Calculated properties

spodiosite-type Ca2PO4Cl, conduction electrons by HSE06+SOC -> maximum PF/τ at 300 K 2.9 ×10¹⁰ W/(m K² s), maximum PF/τ at 600 K 8.0 ×10¹⁰ W/(m K² s), maximum PF/τ at 900 K 14 ×10¹⁰ W/(m K² s)
HfTe5 (Cmcm), conduction electrons by HSE06+SOC -> maximum PF/τ at 300 K 76 ×10¹⁰ W/(m K² s), maximum PF/τ at 600 K 150 ×10¹⁰ W/(m K² s), maximum PF/τ at 900 K 190 ×10¹⁰ W/(m K² s)
NbLuBa2O6 (Fm-3m), conduction electrons by HSE06+SOC -> maximum PF/τ at 300 K 33 ×10¹⁰ W/(m K² s), maximum PF/τ at 600 K 71 ×10¹⁰ W/(m K² s), maximum PF/τ at 900 K 100 ×10¹⁰ W/(m K² s)
AsOF (Cc), hole transport by r2SCAN+SOC -> maximum PF/τ at 300 K 13 ×10¹⁰ W/(m K² s), maximum PF/τ at 600 K 25 ×10¹⁰ W/(m K² s), maximum PF/τ at 900 K 36 ×10¹⁰ W/(m K² s)
HgCdTeS (R3m), holes by r2SCAN+SOC (remark: The undoped crystal's own electrons and holes change the coefficient by 10 μV/K or more up to 10¹⁹ per cm³ at 300 K, up to 10¹⁹ at 600 K and up to 10²⁰ at 900 K, and the second set's often at heavier doping and lower temperature too. Those values, of which some even have their sign reversed, hang on the gap, and on giving electrons and holes the same relaxation time. r2SCAN can close a real gap. HSE06 gives these bands a gap of 0.04 eV) -> maximum power factor per unit relaxation time (PF/τ) for Seebeck magnitudes ≥ 100 μV/K at 900 K 14 ×10¹⁰ W/(m K² s)
Tl2SiSe3 (P-1), hole transport by HSE06+SOC -> maximum power factor per unit relaxation time (PF/τ) for Seebeck magnitudes ≥ 100 μV/K at 300 K 10 ×10¹⁰ W/(m K² s)
Sr2P4O12·6H2O (P-1), hole transport by HSE06+SOC (remark: The holes are so heavy that they may hop rather than move in bands, which the calculation assumes) -> maximum PF/τ at 300 K 3.7 ×10¹⁰ W/(m K² s), maximum PF/τ at 600 K 4.2 ×10¹⁰ W/(m K² s), maximum PF/τ at 900 K 4.3 ×10¹⁰ W/(m K² s)
C6H6CdN4O4 (P-1), electrons by r2SCAN+SOC (remark: The electrons are so heavy that they may hop rather than move in bands, which the calculation assumes) -> maximum PF/τ at 300 K 4.5 ×10¹⁰ W/(m K² s), maximum PF/τ at 600 K 3.8 ×10¹⁰ W/(m K² s), maximum PF/τ at 900 K 4.2 ×10¹⁰ W/(m K² s)
NiPt2Ge (Fmmm), hole transport by HSE06+SOC -> maximum PF/τ at 300 K 13 ×10¹⁰ W/(m K² s), maximum PF/τ at 600 K 28 ×10¹⁰ W/(m K² s), maximum PF/τ at 900 K 24 ×10¹⁰ W/(m K² s)
rhombohedral Bi2Se3, hole transport by HSE06+SOC -> maximum power factor per unit relaxation time (PF/τ) for Seebeck magnitudes ≥ 100 μV/K at 300 K 17 ×10¹⁰ W/(m K² s)
open-framework Si (Si24), hole transport by HSE06+SOC -> maximum PF/τ at 300 K 4.5 ×10¹⁰ W/(m K² s), maximum PF/τ at 600 K 12 ×10¹⁰ W/(m K² s), maximum PF/τ at 900 K 20 ×10¹⁰ W/(m K² s)
orthorhombic ZnSb, conduction electrons by r2SCAN+SOC (remark: The undoped crystal's own electrons and holes change the coefficient by 10 μV/K or more up to 10¹⁹ per cm³ at 600 K and up to 10¹⁹ at 900 K, and the second set's often at heavier doping and lower temperature too. Those values hang on the gap, and on giving electrons and holes the same relaxation time. r2SCAN usually makes a gap too narrow. HSE06 gives these bands a gap of 0.57 eV) -> maximum power factor per unit relaxation time (PF/τ) for Seebeck magnitudes ≥ 100 μV/K at 300 K 15 ×10¹⁰ W/(m K² s), maximum power factor per unit relaxation time (PF/τ) for Seebeck magnitudes ≥ 100 μV/K at 600 K 50 ×10¹⁰ W/(m K² s)
CuLaTeS (P21/c), conduction electrons by r2SCAN+SOC (remark: The undoped crystal's own electrons and holes change the coefficient by 10 μV/K or more up to 10¹⁸ per cm³ at 600 K and up to 10¹⁹ at 900 K, and the second set's often at heavier doping and lower temperature too. Those values hang on the gap, and on giving electrons and holes the same relaxation time. r2SCAN usually makes a gap too narrow. HSE06 gives these bands a gap of 0.87 eV) -> maximum PF/τ at 300 K 4.2 ×10¹⁰ W/(m K² s), maximum PF/τ at 600 K 11 ×10¹⁰ W/(m K² s), maximum PF/τ at 900 K 18 ×10¹⁰ W/(m K² s)
baddeleyite-type TiO2 (P21/c), electrons by r2SCAN+SOC -> maximum PF/τ at 300 K 23 ×10¹⁰ W/(m K² s), maximum PF/τ at 600 K 39 ×10¹⁰ W/(m K² s), maximum PF/τ at 900 K 43 ×10¹⁰ W/(m K² s)
NaNbN2 (R-3m), holes by HSE06+SOC -> maximum PF/τ at 300 K 17 ×10¹⁰ W/(m K² s), maximum PF/τ at 600 K 57 ×10¹⁰ W/(m K² s), maximum PF/τ at 900 K 100 ×10¹⁰ W/(m K² s)
RbBe2BO3F2 (R32), hole transport by r2SCAN+SOC -> maximum PF/τ at 300 K 14 ×10¹⁰ W/(m K² s), maximum PF/τ at 600 K 22 ×10¹⁰ W/(m K² s), maximum PF/τ at 900 K 25 ×10¹⁰ W/(m K² s)
Ta2LaSrO3N3 (P1), conduction electrons by r2SCAN+SOC -> maximum power factor per unit relaxation time (PF/τ) for Seebeck magnitudes ≥ 100 μV/K at 300 K 6.6 ×10¹⁰ W/(m K² s)
TiHfO4 (P-1), conduction electrons by HSE06+SOC (remark: The electrons are so heavy that they may hop rather than move in bands, which the calculation assumes) -> maximum PF/τ at 300 K 13 ×10¹⁰ W/(m K² s), maximum PF/τ at 600 K 17 ×10¹⁰ W/(m K² s), maximum PF/τ at 900 K 18 ×10¹⁰ W/(m K² s)
ErS2 (P4/nmm), conduction electrons by r2SCAN+SOC (remark: The undoped crystal's own electrons and holes change the coefficient by 10 μV/K or more up to 10²¹ per cm³ at 300 K, up to 10²¹ at 600 K and up to 10²¹ at 900 K, and the second set's often at heavier doping and lower temperature too. Those values, of which some even have their sign reversed, hang on the overlap, and on giving electrons and holes the same relaxation time. r2SCAN can close a real gap) -> maximum PF/τ at 300 K 7.6e-05 ×10¹⁰ W/(m K² s)
TiBaOF4 (Pbcm), conduction electrons by r2SCAN+SOC (remark: The electrons are so heavy that they may hop rather than move in bands, which the calculation assumes) -> maximum PF/τ at 300 K 12 ×10¹⁰ W/(m K² s), maximum PF/τ at 600 K 12 ×10¹⁰ W/(m K² s), maximum PF/τ at 900 K 10 ×10¹⁰ W/(m K² s)
Bi3O4F (R-3m), conduction electrons by HSE06+SOC -> maximum PF/τ at 300 K 33 ×10¹⁰ W/(m K² s), maximum PF/τ at 600 K 63 ×10¹⁰ W/(m K² s), maximum PF/τ at 900 K 80 ×10¹⁰ W/(m K² s)
CaPb2UO6 (P21/c), holes by r2SCAN+SOC -> maximum PF/τ at 300 K 9.9 ×10¹⁰ W/(m K² s), maximum PF/τ at 600 K 21 ×10¹⁰ W/(m K² s), maximum PF/τ at 900 K 25 ×10¹⁰ W/(m K² s)
ZnCd3O4 (P-43m), hole transport by HSE06+SOC -> maximum PF/τ at 300 K 21 ×10¹⁰ W/(m K² s), maximum PF/τ at 600 K 54 ×10¹⁰ W/(m K² s), maximum PF/τ at 900 K 81 ×10¹⁰ W/(m K² s)
W2BaTeO9 (P21), hole transport by r2SCAN+SOC (remark: The holes are so heavy that they may hop rather than move in bands, which the calculation assumes) -> maximum PF/τ at 300 K 6.7 ×10¹⁰ W/(m K² s), maximum PF/τ at 600 K 7.9 ×10¹⁰ W/(m K² s), maximum PF/τ at 900 K 8.2 ×10¹⁰ W/(m K² s)